First-principles data

Q: What does r2SCAN+rVV10 give for V2Ga5 (P4/mbm)?
A: The G is 87 GPa and the elastic modulus (E) is 208 GPa.